## MgSnO<sub>3</sub> (space group R3c)
revPBE+D3 results
remark: doubtful: it includes the strain energy of another functional's geometry
E<sub>rel</sub> (reference: R-3 ordering, 25% unlike pairs): 33.02 meV per atom